Simulation summary

HfVPd₂Si₄ in No. 123 was studied in GGA-PBEsol, where its atomic volume equals 14.1 A^3/atom.
Within r²SCAN, MnIr2 in Cmmm (+3.6% uniaxial strain along [010]) is found to have a longest Ir–neighbour distance in the first coordination sphere of 2.791 Å.
When unstrained MgTe (zincblende, F-43m) is measured, the band gap is 3.4 eV (direct, low temperature). MgTe in No. 166 (-2% uniaxial strain parallel to [112̄0]) was studied in r²SCAN+D3(BJ), where its theoretical VBM–CBM gap equals 2.48 eV.
HfZr₂ in No. 189 was studied in GGA-PBEsol, where its atomic volume equals 22.2 A^3/atom.
Nb₃Ir in No. 223 was studied in GGA-PBEsol (remark: without LO-TO splitting), where its highest phonon wavenumber at q = 0 (without LO–TO splitting) equals 295 cm-1.
Within r²SCAN, ZnHfO₃ in No. 161 is found to have a directionally averaged hole effective mass (harmonic mean) of 2.720 mₑ and a highest phonon frequency at q = 0 for the cell used in the calculation of 758.2 cm-1.
TiCu₄Al₃ in No. 139 was studied in r²SCAN+SOC, where its ΔHf equals -0.24 eV/atom.
Within GGA-PBEsol, YRhC₂ in No. 38 is found to have an electronic density of states near the Fermi level (within about 0.2 eV) of 0.208 states/eV per atom, a Hill-averaged shear modulus GH of 78.95 GPa, a polycrystalline Young's modulus (Hill) of 204.6 GPa, a ν (Hill average) of 0.296, a polycrystalline longitudinal sound velocity of 6.278 km/s and a transverse sound velocity vt of the polycrystalline aggregate of 3.381 km/s.